Within r²SCAN, ScPtGa [P63/mmc] is found to have a density of states within about 0.2 eV of the Fermi level of 0.378 states/eV per atom. TiZn [P4/nmm] (on the lattice of TiAg) was studied in r²SCAN, where its density of states within about 0.2 eV of the Fermi level equals 0.872 states/eV per atom. Within vdW-DF3-opt2, ScZrRuAu [P4mm, #99] (at the lattice parameters of ScZrRuRh) is found to have a density of states within about 0.2 eV of the Fermi level of 0.665 states/eV per atom. Sc₂ZrN₃ [Immm, #71] was studied in AM05, where its density of states within about 0.2 eV of the Fermi level equals 0.190 states/eV per atom. Within r²SCAN+rVV10, TiNb₂C₂ [Immm, #71] is found to have a density of states within about 0.2 eV of the Fermi level of 0.451 states/eV per atom. TaHfW₃ [I4mm, #107] (at the lattice parameters of TaNbW₃) was studied in GGA-PBEsol, where its density of states within about 0.2 eV of the Fermi level equals 0.783 states/eV per atom, its Drude plasma energy (mean over directions) equals 6.973 eV, its Drude plasma energy (in the basal plane) equals 7.477 eV, its resistivity times mean free path, ρλ (mean over directions) equals 6.863 10⁻¹⁶ Ω m², its resistivity times mean free path, ρλ (in the basal plane) equals 5.872 10⁻¹⁶ Ω m² and its resistivity times mean free path, ρλ (along c) equals 10.36 10⁻¹⁶ Ω m². Within r²SCAN, ScZrRuFe [F-43m, #216] (ε_biax = -2.25% in the (001) plane) is found to have a density of states within about 0.2 eV of the Fermi level of 0.495 states/eV per atom, a mean Fermi velocity of 5.560 10⁵ m/s, an energy relative to the unstrained cell of 18.28 meV/atom and a mean in-plane stress, positive in tension of -8.317 GPa. TiVWN3 [P-6] was studied in MS-B86bl, where its density of states within about 0.2 eV of the Fermi level equals 0.081 states/eV per atom. CrNi₂Ag [P4/mmm, #123] (at 10 GPa) was studied in BLYP, where its density of states within about 0.2 eV of the Fermi level equals 0.942 states/eV per atom and its mean Fermi velocity equals 3.173 10⁵ m/s. Within LDA, AuAg₅ [P4/mmm, #123] is found to have a density of states within about 0.2 eV of the Fermi level of 0.281 states/eV per atom. Within vdW-DF2, Na2IrNi [R3m] is found to have a density of states within about 0.2 eV of the Fermi level of 1.003 states/eV per atom, a mean Fermi velocity of 1.606 10⁵ m/s, a spin polarisation near the Fermi level of -66.18 % and a largest spin moment on one atom of 0.537 μB. NiAu₂Zn [P4mm, #99] was studied in r²SCAN-L, where its density of states within about 0.2 eV of the Fermi level equals 0.421 states/eV per atom and its mean Fermi velocity equals 6.966 10⁵ m/s. TiPt2Se4Te2 [P-3m1] (+1% uniaxial strain along [11-20]) was studied in LDA, where its density of states within about 0.2 eV of the Fermi level equals 0.501 states/eV per atom and its largest spin moment on one atom equals 0.031 μB. TiCuAu [I4mm, #107] was studied in r²SCAN, where its density of states within about 0.2 eV of the Fermi level equals 0.395 states/eV per atom, its mean Fermi velocity equals 3.656 10⁵ m/s, its spin polarisation near the Fermi level equals 40.84 % and its largest spin moment on one atom equals 0.371 μB. Hf₃TiC₄ [Pmmm, #47] was studied in LDA, where its density of states within about 0.2 eV of the Fermi level equals 0.148 states/eV per atom. TaRu2In [Fm-3m] was studied in SOGGA11, where its density of states within about 0.2 eV of the Fermi level equals 0.159 states/eV per atom and its mean Fermi velocity equals 2.660 10⁵ m/s.